First-principles data

1. IrAlO4 [I41md]: LDA electronic DOS in a window of about ±0.4 eV centered on the Fermi energy 0.319 states/eV per atom
2. N7 Nb2 Ti3 V2 [R3m], at 5 GPa: r²SCAN electronic DOS in a window of about ±0.4 eV centered on the Fermi energy 0.560 states/eV per atom
3. Ag2 Au1 Cu5 In6 Sn2 [Fmm2]: PBEsol (remark: doubtful) electronic DOS in a window of about ±0.4 eV centered on the Fermi energy 0.300 states/eV per atom
4. Ba3 O9 Ru2 Sc1 [P-3m1]: PBEsol electronic DOS in a window of about ±0.4 eV centered on the Fermi energy 0.527 states/eV per atom, largest local magnetic moment (spin contribution) 1.041 μ_B
5. Mg6SiGe3 [Amm2]: TASK electronic DOS in a window of about ±0.4 eV centered on the Fermi energy 0.242 states/eV per atom
6. AuCu3-type ScPd₃: r²SCAN electronic DOS in a window of about ±0.4 eV centered on the Fermi energy 0.635 states/eV per atom
7. As4 Ga1 In5 P2 [P4mm]: r²SCAN electronic DOS in a window of about ±0.4 eV centered on the Fermi energy 0.456 states/eV per atom
8. Al3 Lu9 O2 S1 [P-3m1]: PBEsol electronic DOS in a window of about ±0.4 eV centered on the Fermi energy 0.622 states/eV per atom, VRH shear modulus G 43.97 GPa, modulus of elasticity (Hill average) 113.5 GPa, elastic modulus C11 146.7 GPa, elastic modulus C12 58.65 GPa, elastic modulus C13 66.63 GPa
9. Fe9 Mn2 Pd1 [P4/mmm]: vdW-DF2 electronic DOS in a window of about ±0.4 eV centered on the Fermi energy 1.286 states/eV per atom, spin polarization around the Fermi energy 11.70 %, largest local magnetic moment (spin contribution) 2.280 μ_B
10. In2Al4N5P [P3m1]: vdW-DF3-opt2 electronic DOS in a window of about ±0.4 eV centered on the Fermi energy 0.052 states/eV per atom
11. NiZn2O4 [Imma], -2.25% biaxial strain in the (010) plane: PBEsol (remark: doubtful: the average over energy may be far from the value at the Fermi level itself, and can even change the other way) electronic DOS in a window of about ±0.4 eV centered on the Fermi energy 0.375 states/eV per atom
12. Co1 Ni3 Pt4 Si4 [Pm]: TASK electronic DOS in a window of about ±0.4 eV centered on the Fermi energy 0.263 states/eV per atom
13. Ta3NbMo2 [I4/mmm], +0.5% biaxial strain in the (001) plane: SG4 electronic DOS in a window of about ±0.4 eV centered on the Fermi energy 0.983 states/eV per atom, strain energy Es 0.733 meV atom⁻¹, average in-plane stress (tensile positive) 1.612 GPa
14. AgRu2Al3In [Amm2], +2.4% biaxial strain in the (001) plane: r²SCAN electronic DOS in a window of about ±0.4 eV centered on the Fermi energy 0.387 states/eV per atom, strain energy Es 9.623 meV atom⁻¹, average in-plane stress (tensile positive) 4.312 GPa
15. RbReO3Cl [P21/m]: revTPSS electronic DOS in a window of about ±0.4 eV centered on the Fermi energy 0.253 states/eV per atom, spin polarization around the Fermi energy -22.03 %, largest local magnetic moment (spin contribution) 0.364 μ_B
16. Fe1 Ni12 Pd3 [P4/mmm]: v2-sregTM electronic DOS in a window of about ±0.4 eV centered on the Fermi energy 1.096 states/eV per atom, spin polarization around the Fermi energy -67.51 %, largest local magnetic moment (spin contribution) 2.902 μ_B
17. S6 Y5 [C2/m], +2.25% shear strain between [010] and [001]: AM05 electronic DOS in a window of about ±0.4 eV centered on the Fermi energy 0.356 states/eV per atom
18. Cr2 Rh5 Ru5 [P4mm], P4mm order with 62% unlike pairs: MS2 electronic DOS in a window of about ±0.4 eV centered on the Fermi energy 1.051 states/eV per atom
19. P1 Ru6 Sn5 [Immm]: MS-PBEl electronic DOS in a window of about ±0.4 eV centered on the Fermi energy 0.555 states/eV per atom
20. Au2 Cu1 [Fmmm], I4/mmm order: WC electronic DOS in a window of about ±0.4 eV centered on the Fermi energy 0.288 states/eV per atom
21. Cr8 Ti1 V3 [P-4m2]: r²SCAN electronic DOS in a window of about ±0.4 eV centered on the Fermi energy 0.978 states/eV per atom
22. Al1 C2 W2 Zr1 [P6₃/mmc], on the lattice of TiW2AlC2: r²SCAN electronic DOS in a window of about ±0.4 eV centered on the Fermi energy 0.391 states/eV per atom
23. Co1 Mn2 Si3 [Cmmm], +4.5% uniaxial strain along [100]: PBEsol+SOC electronic DOS in a window of about ±0.4 eV centered on the Fermi energy 0.608 states/eV per atom, largest local magnetic moment (spin contribution) 1.730 μ_B, maximum absolute m_orb over all atomic sites 0.042 μ_B
24. Ni2 Pt7 [P-31m], spins alternating (11-20) planes: r²SCAN electronic DOS in a window of about ±0.4 eV centered on the Fermi energy 0.908 states/eV per atom, largest local magnetic moment (spin contribution) 1.171 μ_B
25. Al1 Fe1 Ga4 [I4/mcm], +3% uniaxial strain along [110], other dimensions held: PBEsol electronic DOS in a window of about ±0.4 eV centered on the Fermi energy 0.595 states/eV per atom, spin polarization around the Fermi energy -20.30 %, largest local magnetic moment (spin contribution) 0.636 μ_B, strain energy Es 5.595 meV atom⁻¹, uniaxial normal stress (compression negative) 4.116 GPa
26. Ni3In [Pm-3m], no spin: WC electronic DOS in a window of about ±0.4 eV centered on the Fermi energy 1.339 states/eV per atom
27. Co1 Cr1 Mn14 [P4/mmm], at 8 GPa: PBEsol electronic DOS in a window of about ±0.4 eV centered on the Fermi energy 1.389 states/eV per atom
28. Mo1 Nb1 S4 [P-3m1], on the lattice of NbMoSe4: r²SCAN electronic DOS in a window of about ±0.4 eV centered on the Fermi energy 0.383 states/eV per atom
29. Au1 Cu9 Ni2 [P4/mmm], on the lattice of Pd9Ni2Au: PBEsol+SOC electronic DOS in a window of about ±0.4 eV centered on the Fermi energy 0.724 states/eV per atom
30. Co5CuTi6 [Cmmm]: BLYP electronic DOS in a window of about ±0.4 eV centered on the Fermi energy 1.148 states/eV per atom, spin polarization around the Fermi energy 9.07 %, largest local magnetic moment (spin contribution) 0.694 μ_B
31. Ge1 Si3 Sn2 [P3m1], -1% biaxial strain in the (0001) plane: PBEsol electronic DOS in a window of about ±0.4 eV centered on the Fermi energy 0.181 states/eV per atom, strain energy Es 2.446 meV atom⁻¹, average in-plane stress (tensile positive) -1.465 GPa
32. Cd2 Hf1 N4 Zr1 [Imma], Imma order with 62% unlike pairs: r²SCAN+rVV10+SOC electronic DOS in a window of about ±0.4 eV centered on the Fermi energy 0.091 states/eV per atom